Formula & Space group & System & Theory & Remark & Result \\
\hline
triclinic AsSc$_{4}$Se$_{3}$Te & P-1 & P-1-type order, 44% pairs of dissimilar atoms & PET-OMAD-S (machine-learned potential) & - & V/N 22.6 A^3/atom \\
V$_{3}$GaC & Cmcm & at 3 GPa & DFT (r2SCAN) & - & V/N 11.8 A^3/atom \\
tetragonal AsPU & P4/nmm & - & DFT-PBEsol & without LO-TO splitting & top zone-centre optical mode 304 cm^-1 \\
CoIr2Ni3GeSi5 & Pmm2 & - & DFT-PBEsol & - & formation energy from the elements -0.48 eV atom⁻¹ \\
monoclinic Au$_{6}$HfPd & C2/m & C2/m-type order, 83% pairs of dissimilar atoms & MACE-MPA-0 (machine-learned potential) & - & formation energy from the elements -0.26 eV atom⁻¹ \\
FeNi9Cu2 & P4/mmm & +2.4% uniaxial strain along [001] & EAM (force field) & - & energy relative to the unstrained structure 2.362 meV atom⁻¹; uniaxial tensile stress (negative in compression) 2.903 GPa \\
orthorhombic CuIrMoW & Pmm2 & [010] axis strained uniaxially by -1% & DFT (r2SCAN) & - & density of states within about 0.2 eV of the Fermi energy 0.634 states/eV per atom; average band velocity magnitude at E$_{F}$ 4.308 10⁵ m/s; energy relative to the unstrained structure 1.893 meV atom⁻¹; uniaxial tensile stress (negative in compression) -4.406 GPa \\
trigonal CaLaPb$_{2}$Pd$_{2}$ & P-3m1 & - & HISS & - & density of states within about 0.2 eV of the Fermi energy 0.372 states/eV per atom \\
monoclinic As$_{4}$Cl$_{4}$S$_{2}$SeTe & Cm & - & HSE06+D3 & - & V/N 26.3 A^3/atom \\
monoclinic C$_{8}$H$_{6}$S$_{2}$ & P2$_{1}$/c & [001] axis strained uniaxially by -0.75% & r2SCAN+D3(BJ) & - & energy relative to the unstrained structure 0.005 meV atom⁻¹; uniaxial tensile stress (negative in compression) -0.015 GPa \\
SbTeBr & P3m1 & on the lattice of SbSeBr & rev-vdW-DF2 & - & onset energy of strong light absorption (abs. coeff. 10/μm) 1.479 eV; spectral reflectance at 589 nm 50.28 %; refractive index at 589 nm 5.075; extinction coefficient κ (λ = 589 nm) 1.979; refractive index at 193 nm 0.882; extinction coefficient κ (λ = 193 nm) 1.317 \\
hexagonal AgAlO$_{2}$ (silver aluminate) & P6$_{3}$/mmc & +1.2% isotropic strain within the (11-20) plane & hybrid DFT (HSE06) & - & onset energy of strong light absorption (abs. coeff. 10/μm) 4.183 eV; spectral reflectance at 589 nm 13.29 %; refractive index at 589 nm 2.148; extinction coefficient κ (λ = 589 nm) 0.000; refractive index at 193 nm 1.664; extinction coefficient κ (λ = 193 nm) 1.233 \\
trigonal AsAu$_{2}$Mg$_{2}$Sb & P3m1 & - & TM & - & density of states within about 0.2 eV of the Fermi energy 0.219 states/eV per atom \\
orthorhombic Al$_{2}$CoCrPt$_{2}$Ti$_{2}$ & F222 & - & TM & - & density of states within about 0.4 eV of the Fermi energy 0.486 states/eV per atom; spin polarisation near the Fermi level 24.32 %; largest single-site spin moment (m$_{max}$) 1.218 μ_B \\
monoclinic AlBPSb & Pm & - & hybrid DFT (HSE06) & - & density of states within about 0.2 eV of the Fermi energy 0.055 states/eV per atom \\
CsMg4SbBi2 & P4/mmm & - & MACE-MPA-0+D3(BJ) (machine-learned potential) & - & shear modulus (VRH average) 14.55 GPa; aggregate Young's modulus Y (VRH) 37.04 GPa; single-crystal elastic constant C11 49.92 GPa; single-crystal elastic constant C12 20.77 GPa; single-crystal elastic constant C13 17.81 GPa; single-crystal elastic constant C33 35.58 GPa \\